Simulation summary

Q: What does HSE06 give for Cs3O4F in I4/mmm?
A: The calculated band gap is 0.00 eV.

Q: What does PBEsol+D3(BJ) give for Ga3P2Bi in P3m1?
A: The cell volume per atom is 22.8 Å³/atom.

Task: estimate the PBEsol result for HfHgN2 in R-3m.
Answer: calculated E_g^dir 1.404 eV

Task: estimate the HSE06 result for InAl3Ga3P4Sb3 in Cm.
Answer: calculated band gap 0.94 eV

Q: What does r2SCAN give for AlGa5N6 in Cmmm (remark: without LO-TO splitting)?
A: The highest optical phonon frequency at Γ is 658 cm-1.

Task: estimate the PBEsol+SOC result for Ni3Fe2Mn in P4/mmm.
Answer: magnetization M 1.82 μ_B/atom

Q: What does r2SCAN give for NiPt2Ru3 in P4/mmm (+0.75% (100) biaxial strain)?
A: The lowest q = 0 optical phonon frequency ν_opt (minus sign if imaginary) is 85.16 cm-1.

Q: What does LDA give for Mn in R-3m (+2% biaxial strain in the (0001) plane, other dimensions held)?
A: The mean density of states in a window of roughly ±0.2 eV centred on E_F is 1.456 states/eV per atom, the Fermi velocity averaged over the Fermi surface is 2.884 10⁵ m/s, the ΔE vs. the undeformed cell is 18.73 meV per atom and the average in-plane stress (tensile positive) is 14.19 GPa.

Task: estimate the PBEsol result for Ga4V2Hf in I4/mmm.
Answer: mean density of states in a window of roughly ±0.2 eV centred on E_F 0.356 states/eV per atom

Q: What does r2SCAN give for Sn5GeSi3C3 in Cm (+2% (010) biaxial strain, out-of-plane dimension fixed) (remark: without LO-TO splitting)?
A: The highest optical phonon frequency at Γ is 543 cm-1.

Task: estimate the PET-OMat-S (machine-learned potential) result for Ba5SSe4 in Immm.
Answer: lowest q = 0 optical phonon frequency ν_opt (minus sign if imaginary) 48.74 cm-1, average lattice thermal conductivity at 300 K 3.741 W/mK and mean phonon thermal conductivity κ_ph at 300 K, excluding phonon-isotope scattering 3.771 W/mK

Task: estimate the PBEsol result for Pd2Au3NiCr2 in Fmmm.
Answer: magnetization M 0.91 μ_B/atom

Task: estimate the PBEsol result for SnCrO2 in P63/mmc (-0.75% (11-20) biaxial strain).
Answer: highest spin moment of any atom 2.542 μ_B, ΔE vs. the undeformed cell 1.213 meV per atom and average in-plane stress (tensile positive) -2.111 GPa

Task: estimate the rVV10+SOC result for alpha-O in C2/m.
Answer: highest spin moment of any atom 0.809 μ_B and largest orbital moment magnitude on any atom 0.001 μ_B

Q: What does AM05 give for Sn2Ag3Au3 in P-6m2?
A: The ΔE_f is -0.08 eV atom⁻¹.

Q: What does vdW-DF2 give for AlNb in P63/mmc?
A: The calculated band gap is 0.00 eV.

Q: What does r²SCAN+SOC give for LiCu2BiS4 in I-42m?
A: The ΔE_f is -0.46 eV atom⁻¹.

Q: What does HSE06 give for Pb3SiGe4 in Amm2?
A: The incompressibility is 48 GPa.

Q: What does r2SCAN give for SrLiNaSiO4 in I-4?
A: The ΔE_f is -2.79 eV atom⁻¹.

Task: estimate the LDA result for InTe in Fm-3m (remark: without LO-TO splitting).
Answer: highest optical phonon frequency at Γ 92 cm-1

Q: What does PBEsol give for CuRh3 in P4/mmm?
A: The cell volume per atom is 13.0 Å³/atom.

Task: estimate the HSE06 result for In4NAs3 in P3m1 (at 4.5 GPa).
Answer: calculated band gap 0.00 eV

Task: estimate the HSE06 result for W2Mo3 in I4/mmm.
Answer: calculated band gap 0.00 eV

Task: estimate the r²SCAN+SOC result for Ru5Ta in P4/mmm.
Answer: cell volume per atom 14.3 Å³/atom